Calculated properties

According to r²SCAN, an isolated Au impurity in Co-Pt compound Co$_7$Pt (Fm$\bar{3}$m, #225) has a solution energy of Au of 0.25 eV, an E$_{sol}$(Au) at the solubility limit of 0.25 eV and a V(cell with one Au solute) − V(pristine cell) of 6.5 Å3. According to r²SCAN, an isolated Au impurity in D03 Ta$_3$W has a solution energy of Au of -0.40 eV, an E$_{sol}$(Au) at the solubility limit of 0.07 eV and a V(cell with one Au solute) − V(pristine cell) of 0.4 Å3.